Simulation summary

With r²SCAN on HSE06 geometries, we obtain for Mn_Si in β-silicon carbide (3C polytype, charge +1, spin 1, about Td symmetry, nucleus: Si with 4 C at 1.88 to 1.91 Å, 3.1 Å from the atom with the most spin, mean of 12 alike) (remark: may be spin-contaminated; the isotropic part lacks core polarization) a ²⁹Si Fermi contact term of -15.0 MHz and a b(²⁹Si) (A∥ = a + 2b) of -1.24 MHz.

Calculations on an unsupported (-111) nanosheet comprising 6 cationic layers of m-ZrO2 (P21/c) (bare, doped with 1 N for O and 1 F for O per 44 Å² cell, dopants in the second cation layer) with r²SCAN+rVV10 (remark: this method missed its lab check) yield an energy of segregation from the center of the slab (negative if exothermic) of -0.109 eV per N.